DFT results

1. Zn2SeS (R3m), Se on Zn's site, site 3a at 0 0 0: DD-RSH-CAM (remark: further charges may be stable) double donor level (2+/+) above Ev 0.55 eV, double donor level (2+/+) below Ec 2.69 eV, donor level (+/0) above Ev 0.99 eV, donor ionization energy (+/0) 2.25 eV, transition level (0/2-) above Ev 2.21 eV, transition level (0/2-) below Ec 1.03 eV
2. rhombohedral samarium oxyfluoride, point defect V_{O}: DD-RSH-CAM (remark: further charges may be stable; 4f levels left out) double acceptor level (-/2-) above Ev 6.92 eV, double acceptor level (-/2-) below Ec 1.07 eV
3. BaMg2Bi2 (P-3m1, no. 164), (10-10)-oriented surface, top layer a half-occupied layer of Ba, then MgBi: r2SCAN+rVV10 outward relaxation of surface Ba atoms relative to the slab center -0.19 Å
4. Ca4(CN2)N2 (Pnma, no. 62), point defect H_{i}: HSE06 transition level (+/-) above Ev 1.99 eV, transition level (+/-) below Ec 0.79 eV
5. RuAl2 (Fddd, no. 70), (001)-oriented surface, top layer RuAl2, then RuAl2: r2SCAN mean in-plane tensile surface stress 4.1 N/m
6. OsSbSe (P21/c, no. 14), point defect I_{Se}: r2SCAN with HSE06 band edges ZPL for capture of a valence-band hole (initial charge state 0) 1.25 eV, lattice relaxation energy for hole capture by the 0 charge state 0.23 eV, mean phonon energy Eph for capture of a hole by the 0 charge state 22 meV, Huang–Rhys factor (lower bound) for hole capture in the 0 charge state 10.3, classical nonradiative hole-trapping barrier (defect charge 0 before capture) 1.11 eV, emission peak energy for radiative hole capture in charge state 0 1.02 eV
7. Cu2ZnSnSe3S (P1, no. 1), point defect Sb_{Sn}: r2SCAN with HSE06 band edges donor level (+/0) above Ev 0.55 eV, donor ionization energy (+/0) 0.36 eV
8. PrNi5 (P6/mmm, no. 191), (10-10)-oriented surface, top layer Ni, then 2 Ni: r2SCAN work function Φ 4.8 eV